DFT results

Crystal & Space group & Method & Average DOS within approximately ±0.2 eV of the Fermi level [states/eV per atom] \\
\hline
Be2YNbSi2 & No. 164 & r2SCAN & 0.192 \\